ilmenite NbLiO3, Co_Li center, 12.5% Co-doped by HSE06 hybrid DFT → calculated gap between filled and empty levels 1.611 eV, net spin moment of the cell 2 μB, largest spin moment on one atom 2.342 μB
anatase TiO2 (space group I41/amd), Ag substituting for Ti, 1 in 10 by DD-r²SCANH → calculated gap between filled and empty levels 1.911 eV, net spin moment of the cell 1 μB, largest spin moment on one atom 0.357 μB
cubic Mg2Ge, Ga_Mg center, 1 in every 32 substituted by DFT-LDA → calculated gap between filled and empty levels 0.000 eV
inverse perovskite Ba3PbO (space group Pm-3m), As substituting for Pb, 1 in 7 by HSE06 hybrid DFT → calculated gap between filled and empty levels 0.000 eV
Ba2SrNBi (space group P4/mmm), Sr_Ba^0 center, supercell of 30 atoms by HSE06 hybrid DFT → calculated gap between filled and empty levels 0.280 eV
stannite-type HgCu2SiTe4, Pb_Cu center, 1 in every 10 substituted by DFT (PBEsol) → calculated gap between filled and empty levels 0.000 eV
Mo3WS2Te6 (space group Imm2), W_i^0 center, supercell of 24 atoms by r²SCAN+rVV10 → calculated gap between filled and empty levels 0.000 eV
Sn2Te2Se, S_Se center in a sheet, 1 in every 7 substituted by r2SCAN meta-GGA → calculated gap between filled and empty levels 0.000 eV
chalcopyrite ZnSiP2 (space group I-42d), Pb_Zn center, 1 in every 8 substituted by DFT-LDA → calculated gap between filled and empty levels 0.000 eV
sodium indium bismuth iodide (NaIn2BiI6) (space group R3), v_In^0 center (site 1 of 2), supercell of 30 atoms by DSH → calculated gap between filled and empty levels 1.495 eV, net spin moment of the cell 1 μB, largest spin moment on one atom 0.360 μB
SnGe6Si9 (space group Pm) by r²SCAN+SOC → calculated gap between filled and empty levels 0.150 eV
rhombohedral perovskite AlBiO3, Au_Al center, 1 in every 8 substituted by HSE06 hybrid DFT → calculated gap between filled and empty levels 2.317 eV, net spin moment of the cell 2 μB, largest spin moment on one atom 0.966 μB